When cubic ZrCoRhIn [F-43m, no. 216] is calculated with r²SCAN + spin-orbit coupling, the orbital moment per Rh atom (M ∥ c) is 0.020 Bohr magnetons and the μ_orb of Rh (spins ∥ a) is 0.009 Bohr magnetons.
We ran r²SCAN + spin-orbit coupling on tetragonal Ti2FeNiPd2Al2 [P-4m2, no. 115] and found that its orbital moment per Fe atom (M ∥ c) is 0.025 Bohr magnetons and its μ_orb of Fe (spins ∥ a) is 0.027 Bohr magnetons.
When trigonal LiBaIrF6 [P312, no. 149] is calculated with r2SCAN, the zz component of the Ir electric-field-gradient tensor in its principal axis system is -0.32 ×10²¹ V/m², the EFG asymmetry parameter η at the Ir site is 0.00, the unsigned quadrupole coupling constant (QCC) of Ir is 6.29 MHz and the highest pure quadrupole resonance frequency of iridium is 3.15 MHz.
We ran r2SCAN on cubic HfCo4Cu [F-43m, no. 216] and found that its universal anisotropic index is 0.23.
When orthorhombic LiAuCm4O8 [Cmmm, no. 65] is calculated with r2SCAN, the unsigned quadrupole coupling constant (QCC) of Au is 322 MHz and the highest pure quadrupole resonance frequency of gold is 161 MHz.
We ran HSE06 on monoclinic TmBiCl6 [C2, no. 5] (remark: 4f levels left out) and found that its computed fundamental gap including spin–orbit effects is 3.89 eV and its computed SOC-corrected minimum direct gap is 3.96 eV.
When monoclinic WRh6Pt2 [C2/m, no. 12] is calculated with r2SCAN, the zz component of the W electric-field-gradient tensor in its principal axis system is 2.26 ×10²¹ V/m², the zz component of the Pt electric-field-gradient tensor in its principal axis system is -2.43 ×10²¹ V/m² and the EFG asymmetry parameter η at the Pt site is 0.21.
When monoclinic Y2TiTe4 [C2/m, no. 12] is calculated with r²SCAN + spin-orbit coupling, the magnetocrystalline anisotropy K is 0.088 MJ/m³ and the E_MCA is 0.12 meV per magnetic atom.
We ran r2SCAN on CaIrSb2 [P4/nmm] and found that its unsigned quadrupole coupling constant (QCC) of Ir is 77.9 MHz and its highest pure quadrupole resonance frequency of iridium is 38.9 MHz.
When the 193Ir Mössbauer effect in orthorhombic IrSI [Pmmn, no. 59] is calculated with r²SCAN+rVV10, the Mössbauer quadrupole splitting of iridium is 0.82 mm/s, the zz component of the Ir electric-field-gradient tensor in its principal axis system is 5.16 ×10²¹ V/m² and the EFG asymmetry parameter η at the Ir site is 0.45.
We ran r²SCAN+U on rhombohedral Eu2PBr [R-3m, no. 166] and found that its θCW is -12 K.
We ran r²SCAN + spin-orbit coupling on BiInWO6 [P-31c] and found that its Seebeck coefficient Sa of the undoped material at 900 K is 18 μV K⁻¹.